Simulation summary

ScHOSe (P2_1/m, no. 11)
functional: PBEsol
E_f: -1.88 eV/atom